r2SCAN ΔSCF on HSE06 geometries predicts that an O atom (bonded to 2 Si at 1.62 to 1.63 Å with an angle of 122°; 5.1 Å from the defect's centre; 4.5 Å into the amorphous Si4O5N2 from the other interface) at an O vacancy with added 2 F (charge 0; 1.5 Å into the amorphous Si4O5N2 from the interface) in a stack of Si4O5N2 on Si(001) (remark: atoms' shifts narrowly missed their lab check; one small model of the interface) has an O 1s chemical shift from the average binding energy in the bulk-like region of the amorphous Si4O5N2 in the absence of the defect of -0.30 eV. PBEsol ΔSCF on r2SCAN geometries gives a complex of carbon at the nitrogen position and oxygen at the nitrogen position in h-boron nitride in P63/mmc, hexagonal (at the measured lattice, charge 0, atom: O with 3 B at 1.45 to 1.54 Å, part of the defect) (remark: such values missed their lab check) an O 1s core-level binding energy shift relative to substitutional O on the N site in charge state +1 of -1.38 eV. r2SCAN ΔSCF gives an O atom (neighbours Ga at 1.84 Å (which has 4 O), Zn at 1.93 Å (4 O), Zn at 2.12 Å (4 O), Zn at 2.20 Å (4 O)) in gallium zinc oxide (amorphous, 1 Ga per 1 Zn) (melt-quench model no. 8, without defects) (remark: not checked against measurements; a learned potential made the glass) an O 1s BE shift vs. mean O BE of the defect-free film of 0.30 eV. LAK ΔSCF on r2SCAN geometries gives an O atom (of a hydroxyl; neighbours Ga at 1.87 Å (which has 4 O), Zn at 2.06 Å (4 O), Ga at 2.32 Å (6 O); H at 0.979 Å; 0.98 Å from the defect) at an O vacancy holding two H (charge +2; as one H on metal and a hydroxyl; the missing O was bonded to 2 Ga and 1 Zn; nearest metals Ga at 1.7 Å, Zn at 2.0 Å, Ga at 2.5 Å, Zn at 2.9 Å and Ga at 3.1 Å) in gallium zinc oxide (amorphous, 2 Ga per 1 Zn) (remark: a learned potential made the glass; includes a lasting rearrangement of the glass; without the cell's charged background, about 0.2 eV higher per unit of positive charge) an O 1s BE shift vs. mean O BE of the defect-free film of 1.82 eV. PBEsol ΔSCF on r2SCAN+rVV10 geometries gives an O atom (bonded to C; O-C 1.18 Å; one of 2 alike) of intact adsorbed dicobalt hexacarbonyl tert-butylacetylene on RuAl(110) (clean surface) (adsorbate coverage of 1.00 per nm²) (remark: not checked against measurements; partly dissociated, with a bond stretched by over 18%; at best metastable, as a reacted form is lower) a ΔEB(O 1s) + Φ(adsorbate-free surface), relative to gaseous Co2(CO)6(HC≡CtBu), O bonded to C of -3.84 eV. PBEsol ΔSCF on HSE06 geometries gives an O atom (bonded to 1 Hf at 2.06 Å and 2 In at 2.08 to 2.12 Å; 2.6 Å from the defect's centre; 0.5 Å into the amorphous HfO2 from the interface) at an O vacancy with added F (charge +1; 2.3 Å into the amorphous HfO2 from the interface) in a stack of amorphous HfO2 on amorphous In2O3 (remark: atoms' shifts narrowly missed their lab check; one small model of the interface; includes this model's interface dipole) an O 1s chemical shift from the average binding energy in the bulk-like region of the amorphous In2O3 in the absence of the defect of 0.58 eV, an O 1s core-level shift in the initial-state approximation, relative to the average for atoms inside the amorphous In2O3 in the absence of the defect of 0.31 eV and a ΔBE(O 1s), final-state component, w.r.t. avg. BE inside defect-free a-In2O3 of 0.27 eV. HSE06 ΔSCF on r2SCAN geometries gives an O atom (neighbours Zn at 1.95 Å (which has 4 O), Zn at 1.98 Å (4 O), Zn at 2.01 Å (4 O), Zn at 2.02 Å (3 O); 3.26 Å from the defect) at an O vacancy (charge 0; the missing O was bonded to 4 Zn; nearest metals Zn at 1.5 Å, Zn at 1.6 Å, Zn at 1.9 Å, Zn at 2.2 Å and Zn at 3.1 Å) in gallium zinc oxide (amorphous, 1 Ga per 2 Zn) (remark: not checked against measurements; a learned potential made the glass) an O 1s BE shift vs. mean O BE of the defect-free film of -0.28 eV. PBEsol ΔSCF on r2SCAN+rVV10 geometries predicts that an O atom (bonded to H and C, and to La of the surface; donating an H bond to O) of intact adsorbed acetylacetone (enol) on hexagonal La2O3(0001) hydroxylated to 10.0 OH groups/nm² (adsorbate coverage of 0.83 per nm²) (remark: not checked against measurements; one of several forms of this termination; the surface is metastable, as it has a lower form; at best metastable, as a reacted form is lower; a bond of the surface opens; a little less sure, as it converged slowly) has an O 1s XPS chemical shift vs. O bonded to H and C in gaseous acetylacetone of -3.07 eV. r2SCAN ΔSCF gives a complex of germanium at the yttrium position and silicon at the yttrium position in C-type yttrium oxide (charge 0, on the Y site with 6 O at 2.25 to 2.33 Å and the Y site with 6 O at 2.28 Å, atom: O with 1 Si at 1.65 Å and 2 Y at 2.46 to 2.54 Å, 1.6 Å from the defect) (remark: such values missed their lab check) an O 1s BE shift vs. pristine crystal of 0.39 eV, an initial-state contribution to the O 1s core-level shift relative to the perfect crystal of 0.05 eV and a final-state contribution to the O 1s core-level shift relative to the perfect crystal of 0.34 eV. r2SCAN ΔSCF gives Ta on Zr's site next to a vacancy of Zr in monoclinic ZrO2 in P21/c (charge -3, atom: O with 2 Zr at 1.93 to 2.01 Å, 2.1 Å from the defect) (remark: such values missed their lab check) an O 1s XPS chemical shift vs. the equivalent site in the defect-free crystal of -1.33 eV, an O 1s binding energy minus its site-averaged value in the defect-free lattice of -1.56 eV, an initial-state contribution to the O 1s core-level shift relative to the same site in the perfect crystal of -1.21 eV and a ΔEB(O 1s) due to final-state effects (vs. the same site in the pristine host) of -0.12 eV. LAK ΔSCF on r2SCAN geometries gives an O atom (of a hydroxyl; neighbours Zn at 2.02 Å (which has 4 O), Zn at 2.04 Å (5 O), In at 2.42 Å (5 O); H at 0.981 Å; 0.98 Å from the defect) at interstitial H (charge -1; as a hydroxyl; nearest metals Zn at 2.3 Å, Zn at 2.6 Å, In at 2.7 Å, In at 2.9 Å and In at 2.9 Å) in amorphous In-Ga-Zn-O (In:Ga:Zn = 5:1:6) (remark: a learned potential made the glass; it may ionize in a larger cell; metals trap two of the electrons, and in HSE06 such forms are almost never as stable as charge +1; includes a lasting rearrangement of the glass; without the cell's charged background, about 0.2 eV higher per unit of positive charge) an O 1s BE shift vs. mean O BE of the defect-free film of 1.16 eV. PBEsol ΔSCF on r2SCAN geometries gives an O atom (bonded to 1 Si at 1.62 Å and 1 La at 2.20 Å with an angle of 149°; bonded to the added La; 3.7 Å into the amorphous SiO2 from the electrode's outer plane) at La on Si's site (2.9 Å into the amorphous SiO2 from the electrode's outer plane) in a stack of amorphous SiO2 film with TiN(001) top and bottom electrodes and 1.7 × 10¹⁴ cm⁻² of extra oxygen (remark: atoms' shifts narrowly missed their lab check; one small model of the interface; atoms move off their sites) an O 1s binding energy shift with respect to the same atom without the defect of -1.89 eV, an O 1s binding-energy shift excluding final-state screening, vs. the same atom with no defect of -1.15 eV and a final-state contribution to the O 1s core-level shift relative to the same atom without the defect of -0.74 eV.